First-principles data

crystal & system & functional & remark & conduction band offset (PtSe2's edge minus the polar layer's) [eV] & conduction band edge of PtSe2 relative to the vacuum below the polar layer [eV] \\
\hline
ML PtSe₂/ML In₂Te₃ vdW heterostructure (In₂Te₃ in the polar α-In₂Se₃ phase) & 2×2 on √3×√3 cells, rotated by 30°, the polar layer strained to fit, the polar layer's dipole towards PtSe2, which lies on its fourfold side & rev-vdW-DF2 & not checked against measurements & -0.353 & -5.200 \\